Calculated properties

Calculations on a N_O-Zn_Sn pair in tetragonal rutile tin dioxide (charge +2, spin 1/2, about C1 symmetry, nucleus: Sn with 6 O at 2.03 to 2.30 Å, 3.34 Å from the atom with the most spin) with DD-PBE0 on HSE06 geometries (remark: the isotropic part lacks core polarization) yield an isotropic ¹¹⁹Sn hyperfine coupling a of -45.5 MHz and an axial ¹¹⁹Sn hyperfine coupling b (A∥ = a + 2b) of -2.73 MHz.